rVV10 predicts that monoclinic ordered Sn$_{2}$Te$_{0.5}$S$_{2.5}$ [Cm] (remark: doubtful: the cell and its end members may not have kept one structure) has an energy of mixing from Sn2Te3 and Sn2S3 in the P-3m1 structure of 7.078 meV/atom. optPBE-vdW gives monoclinic Sn$_{2}$TeS$_{2}$ [C2/m] (remark: doubtful: the cell and its end members may not have kept one structure) an energy of mixing from Sn2Te3 and Sn2S3 in the P-3m1 structure of 7.274 meV/atom.